Computed values

We ran HSE06 on a (10-10)-oriented PbSn<sub>2</sub>SSe<sub>2</sub> surface (space group P-3m1, no. 164) (film thickness 14.5 Å) and found that its ionisation energy is 4.61 eV.
We ran PBE on a (11-20)-oriented B<sub>2</sub>NP surface (space group R3m, no. 160) (film thickness 7.2 Å) and found that its ionisation energy is 4.83 eV.